{"formula": "orthorhombic Se2Si", "sg": "Ibam", "case": "at 2 GPa", "xc": "r2SCAN+D3(BJ)", "median energy of the optical transitions [eV]": 6.423}
{"formula": "cubic CsN2Nb", "sg": "Fd-3m", "xc": "LDA", "median energy of the optical transitions [eV]": 3.473}
{"formula": "monoclinic Ba2O6PbZr", "sg": "C2/m", "xc": "HSE", "median energy of the optical transitions [eV]": 9.308}
{"formula": "tetragonal O6SrTa2", "sg": "P4/mmm", "case": "+1% biaxial strain in the (001) plane", "xc": "GGA-PBEsol", "median energy of the optical transitions [eV]": 6.110, "energy relative to the unstrained cell [meV/atom]": 3.570, "mean in-plane stress, positive in tension [GPa]": 4.402}